DFT results

rev-vdW-DF2 gives a neutral As interstitial in half-Heusler LiZnAs (F-43m) (48-atom cell) a net spin moment of the cell of 0.926 μB and a largest spin moment on one atom of 0.140 μB.
BLYP predicts that In substituting for Y in Y2MnS4 (I41/amd) (1 in 8) has a net spin moment of the cell of 20 μB and a largest spin moment on one atom of 4.258 μB.